Calculated properties

Q: What does HISS give for Y4N3 [Pm-3m]?
A: The density of electronic states g(E) within roughly 0.4 eV on either side of the Fermi level is 0.297 states/eV per atom.